Computed values

Crystal	Space group	Method	Mean La Bader volume [Å³]	Mean Mg Bader volume [Å³]	Mean Ga Bader volume [Å³]
Ga3MgLa	I-4m2	DFT (r2SCAN)	24.3	6.7	25.0